{"formula": "Σ3 (111)[11̄0] symmetric tilt grain-boundary diffusion of the substitutional Cu–vacancy pair, vacancy on Ru sites, in CsCl-type RuAl", "xc": "RPBE", "remark": "not checked against measurements", "migration energy barrier in the [11̄0] direction [eV]": 2.45, "migration energy barrier in the [112̄] direction [eV]": 2.45, "lowest-direction migration energy relative to bulk [eV]": 0.34, "migration barrier in the easiest direction minus the bulk's, plus the segregation energy [eV]": -0.47}
{"formula": "Ba-doped antipolar orthorhombic Pbca Hf₀.₅Zr₀.₅O₂ with 3.12% Ba on the cation sites and 1.56% charge-compensating O vacancies on the O sites", "case": "film constrained in plane to the (111) net of the polar phase, biaxially strained by +2%, own lowest-energy orientation, alloy modeled by one Zr₁₆Hf₁₅BaO₆₃ SQS", "xc": "r2SCAN+rVV10", "effective coordination number of oxygen": 3.3, "mean bond length at O sites [Å]": 2.150}
{"formula": "a shorted capacitor of polar (Pca21) ZrO2 (001) between Mo(110) electrodes", "case": "8 cation planes thick, bcc Mo strained to fit the film, abrupt single-domain model, polarization counted from cubic fluorite, with 1/2 F added for each outermost cation at its top interface, at the bottom electrode", "xc": "LDA on r2SCAN+rVV10 geometries", "remark": "the same calculation in r2SCAN+rVV10 missed its lab check; includes any change in the interface's bonding", "change in electron barrier height on polarisation reversal (pointing away from the electrode minus towards it) [eV]": 0.00}
{"formula": "the reaction SiCl3N(C(CH3)(NCH3))(CH3)* → Me-amd* + SiCl3* on Co/Si-terminated CoSi2(110)", "case": "Me-amd: N,N'-dimethylacetamidinate", "xc": "r2SCAN+rVV10//rev-vdW-DF2", "remark": "the same calculation in rev-vdW-DF2 missed its lab check; a lower, chelated state may have been missed; the saddle is mainly another motion than the bond's breaking", "Ea from the adsorbed reactant [eV]": 0.54}
{"formula": "zinc-blende gallium phosphide", "sg": "F4̄3m, #216", "case": "Mg-for-Ga substitution adjacent to the H interstitial (Mg_Ga–Hᵢ), charge -1, spin 1/2, about Cs symmetry, nucleus: P with 1 H at 1.55 Å, 3 Ga at 2.34 to 2.49 Å and 1 Mg at 2.49 Å, 2.49 Å from the atom with the most spin", "xc": "DD-PBE0 on HSE06 geometries", "remark": "this charge is never the stable one; the isotropic part lacks core polarization", "A_iso(³¹P) [MHz]": 487, "anisotropic part of the ³¹P hyperfine tensor, (A∥ − a_iso)/2 [MHz]": -23.3}
{"formula": "zinc-blende gallium arsenide", "case": "Se-for-As substitution adjacent to a missing As atom (SeAs–VAs), net magnetization 1 μB (q = -1), 0 μB (q = -2), metastable geometry for q = -1", "xc": "HISS", "remark": "one charge is never the lowest (negative U); the same atoms are lower as another defect; it has rearranged away from the named sites; such values missed their lab check", "vertical transition energy for radiative electron capture, initial charge state -1 [eV]": 0.75, "E_opt (vertical), electron photoionization to the conduction band from charge -2 [eV]": 1.18, "vertical emission energy for radiative capture of a hole by the defect in charge state -2 [eV]": 0.54, "vertical hole photoionization energy of the defect in charge state -1 [eV]": 0.97}
{"formula": "bare (110)-oriented tungsten surface", "case": "ordered monolayer of the phosphonic acid C6H7O3P (R-PO(OH)2 → RPO3H* + ½ H2, R = phenyl), 4.04 molecules/nm², 2 per cell", "xc": "r2SCAN+rVV10 on rev-vdW-DF2 geometries", "remark": "this kind of calculation missed its lab check; such changes were mostly too negative; a ring has leant over, and binds through its carbons; a proton has passed between the heads, so the equation gives their average form", "ΔΦ [eV]": -0.63}
{"formula": "one Sn atom replacing an Ni atom in the topmost plane of the spin-polarized, ferromagnetic Ni(100) surface", "xc": "RPBE on rescaled rev-vdW-DF2 geometries", "remark": "the same calculation in rev-vdW-DF2 missed its lab check on pure metals", "substitution energy of Sn for Ni, Sn from solid α-Sn, Ni returned to ferromagnetic solid Ni [eV]": -1.56, "energy change on moving the impurity to this site from an equivalent site 5.2 Å below the surface [eV]": -1.51}
{"formula": "a-Ga₂O₃", "case": "O atom (bonded to 3 Ga at 1.87 to 1.91 Å) (the lower in coupling of 2 such), pristine structure from quench run 5", "xc": "HSE06 on r2SCAN geometries", "remark": "such values missed their lab check; a learned potential made the glass", "C_Q(¹⁷O) [MHz]": 5.67}
{"formula": "Cr-doped rocksalt GaN with 4.17% of the cation sites substituted", "case": "σ = 0, single SQS configuration, Ga₄₆Cr₂N₄₈", "xc": "PBEsol", "remark": "the same calculation in r2SCAN+rVV10 missed its lab check", "total energy difference with respect to the wurtzite phase [meV per formula unit]": 759.6}
{"formula": "TaAl3", "sg": "I4/mmm", "case": "D022 structure, in tension along [111], other stresses relaxed", "xc": "r²SCAN", "remark": "past the first instability in r2SCAN", "lateral strain normal to both the tensile axis and [11̄0] at 15% elongation [%]": -3.2, "lateral strain normal to both the tensile axis and [11̄0] at 17.5% elongation [%]": -3.8, "lateral strain normal to both the tensile axis and [11̄0] at 20% elongation [%]": -4.5, "lateral strain normal to both the tensile axis and [11̄0] at 22.5% elongation [%]": -5.1, "lateral strain normal to both the tensile axis and [11̄0] at 25% elongation [%]": -5.7, "lateral strain normal to both the tensile axis and [11̄0] at 27.5% elongation [%]": -6.4}
{"formula": "gaseous Mo(dmae)2", "case": "name: bis(2-dimethylaminoethoxo)molybdenum", "xc": "binary-encounter-Bethe (BEB) theory on G0W0 levels//ωB97X-D3(BJ)", "remark": "not checked against measurements; a ground state's spin is unsure", "peak electron-impact TICS [Å²]": 40.7, "electron energy at the peak of the ionisation cross section [eV]": 74}
{"formula": "the aqueous cleavage of the Si-O bond of SiF3-OSi(CH3)3 (a cluster model of a silylated oxide or low-k film) by water", "case": "3 further explicit waters, in pure water, associative path", "xc": "B3LYP-D4/C-PCM", "remark": "this method missed its lab check", "Gibbs free energy increase at 25 °C between the two points that define the ωB97M-V barrier [kJ/mol]": 45.5}
{"formula": "bare Al(111)", "case": "ordered monolayer of the phosphonic acid C12H11O3P (R-PO(OH)2 → RPO3H* + ½ H2, R = biphenyl-4-yl), 4.15 molecules per nm², 2 per cell", "xc": "rev-vdW-DF2", "remark": "a proton has passed between the heads, so the equation gives their average form", "average number of bonds formed with the substrate [per molecule]": 2, "mean bonding distance between oxygen in the molecule and aluminum in the surface [Å]": 1.93}
{"formula": "Si2N2O", "sg": "Cmc21", "case": "B on Si's site next to P on Si's site, in its lowest form at each charge", "xc": "HSE06", "remark": "the supercell may bias an open shell's anisotropy; not checked against measurements", "formation enthalpy change ΔHf of the defect (q = +1, EF = E_VBM) at -1.5% hydrostatic volumetric strain [meV]": -225, "formation enthalpy change ΔHf of the defect (q = +1, EF = E_VBM) at +1.5% hydrostatic volumetric strain [meV]": 226, "change in defect formation energy at -2% biaxial strain in the (001) plane for charge state +1, with the Fermi level at the VBM [meV]": -555, "ΔE^f (q = +1, EF = Ev, σ ∥ [100], ε = -1%) [meV]": -125, "ΔE^f (q = +1, EF = Ev, σ ∥ [100], ε = +1%) [meV]": 125}
{"formula": "amorphous indium zinc oxide with an atomic In:Zn ratio of 1:5", "case": "Zn atom (bonded to 3 O; to 5 O without the defect; 3.19 Å from the defect) at an O vacancy holding one H (charge +1; as H on metal; the missing O was bonded to 1 In and 3 Zn; nearest metals In at 2.0 Å, Zn at 2.1 Å, Zn at 2.3 Å, Zn at 3.1 Å and Zn at 3.2 Å)", "xc": "r²SCAN", "remark": "not checked against measurements; a learned potential made the glass; without the cell's charged background, about 0.2 eV higher per unit of positive charge; with the core hole its sign may differ", "ΔEB(Zn 1s, initial state) with respect to the pristine-film Zn average [eV]": 0.86, "initial-state ΔBE(Zn 1s) vs. the same atom without the defect [eV]": 0.89}
{"formula": "N diffusion in bulk Cu", "xc": "RPBE", "remark": "the same calculation in r2SCAN missed its lab check", "Qd, including any defect formation [eV]": 0.86}
{"formula": "O vacancy near the interface of orthorhombic Hf₀.₅Zr₀.₅O₂(100) on amorphous SiO₂", "case": "1.8 Å into the amorphous SiO2 from interface 1, total charge 0, reaction: Si-Si + HF → Si-F + H-Si", "xc": "r2SCAN + transition-state theory with a kT/h prefactor", "remark": "one path at one site in one model; an end point may not be fully relaxed; may include a change elsewhere in the stack; not checked against measurements", "common logarithm of the forward rate coefficient in s⁻¹, with zero-point correction, at 125 °C": -6.3, "common logarithm of the forward rate coefficient in s⁻¹, with zero-point correction, at 400 °C": 1.8}
{"formula": "reaction Al(CH3CH(CH2)CH3)2(dmap)* → Al(CH3CH(CH2)CH3)(dmap)* + CH3CH(CH2)CH3* on Al-terminated Ni2Al3(10-11)", "case": "dmap: 1-dimethylamino-2-propoxide", "xc": "optB88-vdW//rev-vdW-DF2", "remark": "this method puts whole depositions too far uphill", "reaction energy for separately adsorbed reactants and products [eV]": -0.76}
{"formula": "Ti (titanium)", "sg": "P6₃/mmc, #194", "case": "Cl trapped at a vacancy, Cl coordinated by 5 Ti", "xc": "r²SCAN", "smallest ħω of the three localized Cl modes in a rigid host lattice [meV]": 22, "Cl LVM energy (middle of 3 modes, fixed host) [meV]": 36, "highest vibrational mode energy ħω of Cl (host atoms fixed) [meV]": 40}
{"formula": "ZrCp(NMe2)3 adsorbed on fluorinated rutile SnO2(110), with 4.7 terminal F and 4.7 bridging F per nm²", "case": "coverage 0.78 per nm², reacted: its Zr on 2 F, rearranged, and in the adsorbate 5 Zr-C bonds opened and 1 C-N bond formed", "xc": "RPBE-D3//r2SCAN+rVV10", "remark": "not checked against measurements; electrons probably enter the slab's conduction band, so it's sensitive to the cell and method; depends on the slab's thickness; other products may be lower", "ΔE_ads, reactive, from the gas phase (exothermic < 0) [eV]": -3.59}
{"formula": "CuCl(110)", "case": "reaction Cu(SMe2)* + Cl* → Cu vacancy + CuCl(SMe2)(g) at a top Cu atom (originally bonded to 3 Cl), 1.60 nm² cell", "xc": "r2SCAN+rVV10", "remark": "not checked against measurements; the whole slab distorted, so it may not be the real surface", "E_des(etch product) [eV]": 2.03}
{"formula": "gaseous Ni(Me-amd)2⁻", "case": "doublet, anion of: bis(N,N'-dimethylacetamidinato)nickel", "xc": "ωB97X-D3(BJ)", "vibrational zero-point energy [eV]": 7.050}
{"formula": "BN (boron nitride)", "sg": "F4̄3m, #216", "case": "S-for-N substitution adjacent to a S-for-N substitution (SN–SN), charge 0, atom: S with 4 B at 1.73 to 1.79 Å, part of the defect", "xc": "r2SCAN ΔSCF", "remark": "such values missed their lab check, which had only other elements", "S 2p core-level binding energy shift relative to substitutional S on the N site in charge state +1 [eV]": -0.94, "initial-state contribution to the S 2p core-level shift relative to substitutional S on the N site in charge state +1 [eV]": -0.81, "final-state screening term in ΔEB(S 2p) relative to S_N(q = +1) [eV]": -0.13}